Computed values

DFT-PBEsol gives the band of the antisymmetric Ru-N stretch of NH2 bonded to two Ru (2 modes per cell) at the reacting site after the step N2H4 → NH2* + NH2* (N2H4 dissociates at its N-N bond) on clean (0001) surface of ruthenium (simulation cell of 1.0 nm²) (remark: such values missed their lab check in r2SCAN+rVV10; the product may have lower forms) a harmonic wavenumber (intensity-weighted mean) of 341 cm-1.